We ran PBE on Ir3 Se1 Te5 (Cm, No. 8) and found that its shortest distance from Ir to its first shell of neighbours is 2.565 Å and its longest distance from Ir to its first shell of neighbours is 2.743 Å.